{"formula": "YZnPO", "sg": "R-3m", "case": "shear strain of +4.5% between the [1-100] and [11-20] directions", "xc": "HISS", "lowest optical phonon at the zone centre (negative if imaginary) [cm⁻¹]": 92.99}